Computed values

## ilmenite LiNbO3, (10-11) surface plane, 8.7 Å film
rev-vdW-DF2 results
remark: doubtful: it includes the strain energy of another functional's geometry
specific surface energy: 0.94 J/m2

## InGa2AlP4 (P-4m2), neutral Al-on-In antisite, 32-atom cell, from the pure elements
DFT (PBEsol) results
E_f: -0.82 eV